Computed values

With r2SCAN, we obtain for the (001) surface of Ti2VGe6 in C222 (20.0 Å film) a surface energy σ of 1.57 J/m2.